compound  symmetry  theory  result
monoclinic RbBeGaBr4  P2_1/m, #11  r²SCAN+rVV10 shifted to the HSE06 gap  refractive index at 589 nm (along b) 1.94; refractive index at 589 nm (nearly perpendicular to the ab plane) 1.99; refractive index at 589 nm (at 4° from a) 2.02
tetragonal NaGaTe2  I4/mcm, #140  r²SCAN+rVV10 shifted to the HSE06 gap  refractive index at 589 nm (across c) 3.32; refractive index at 589 nm (along c) 3.68
orthorhombic copper manganese arsenide  Pnma, #62  r²SCAN shifted to the HSE06 gap  refractive index at 589 nm (along a) 5.91; refractive index at 589 nm (along b) 4.75; refractive index at 589 nm (along c) 4.70
trigonal CaIr2As2  P3_221, #154  r²SCAN shifted to the HSE06 gap  refractive index at 589 nm (across c) 4.16; refractive index at 589 nm (along c) 3.17
monoclinic NaLiTiN2  C2/m, #12  r²SCAN shifted to the HSE06 gap  refractive index at 589 nm (at 4° from a) 2.24; refractive index at 589 nm (nearly perpendicular to the ab plane) 2.42; refractive index at 589 nm (along b) 2.51
triclinic C6H16B10  P-1, #2  r²SCAN+rVV10 shifted to the HSE06 gap  refractive index at 589 nm (at 40° from a) 1.74; refractive index at 589 nm (at 58° from a) 1.77; refractive index at 589 nm (at 33° from b) 1.83
AgOF  P-1  r²SCAN shifted to the HSE06 gap  refractive index at 589 nm (at 33° from a) 1.92; refractive index at 589 nm (at 36° from b) 2.31; refractive index at 589 nm (at 24° from c) 3.53
monoclinic ErSc2In3Se6  C2/m, #12  r²SCAN+rVV10 shifted to the HSE06 gap  refractive index at 589 nm (along a) 3.60; refractive index at 589 nm (along b) 3.61; refractive index at 589 nm (perpendicular to the ab plane) 4.18
triclinic P4O7S  P-1, #2  r²SCAN+rVV10 shifted to the HSE06 gap  refractive index at 589 nm (at 42° from a) 1.71; refractive index at 589 nm (at 31° from b) 1.78; refractive index at 589 nm (at 25° from c) 1.91
La2CrO2Se2  P-1  r²SCAN shifted to the HSE06 gap  refractive index at 589 nm (at 41° from b) 2.47; refractive index at 589 nm (at 45° from c) 2.73; refractive index at 589 nm (at 30° from a) 2.98
Na3Cu2IrO6  C2/m  r²SCAN shifted to the HSE06 gap  refractive index at 589 nm (along a) 0.53; refractive index at 589 nm (along b) 0.58; refractive index at 589 nm (perpendicular to the ab plane) 2.04
triclinic C15H12N4OS  P-1, #2  r²SCAN+rVV10 shifted to the HSE06 gap  refractive index at 589 nm (at 13° from a) 1.57; refractive index at 589 nm (at 15° from b) 2.12; refractive index at 589 nm (nearly perpendicular to the ab plane) 2.24